1. trigonal Ba$_3$FeSb$_2$O$_6$ [P$\bar{3}$m1]: hybrid DFT (HSE06) (remark: not the ground state; doubtful: it includes the strain energy of another functional's geometry) ΔH$_f$ -1.90 eV/atom
2. tetragonal MgTiTa [P4/nmm]: DFT (PBEsol) ΔH$_f$ 0.07 eV/atom
3. Sc$_3$RuPt$_2$, (10$\bar{1}$0)-cut slab, about 12 Å thick ({211} on the underlying cubic axes), with Cu for the outermost Pt: DFT (r2SCAN) (remark: doubtful) density of electronic states g(E) within roughly 0.2 eV on either side of the Fermi level 0.500 states/eV per atom
4. monoclinic SnGe$_3$Si$_{12}$ [Cm], neutral antisite Sn on the Ge sublattice ($\mathrm{Sn_{Ge}}$) (site 3 of 3), 48-atom cell, from the pure elements: PET-OMat-S (machine-learned potential) formation energy E$_f$ 0.49 eV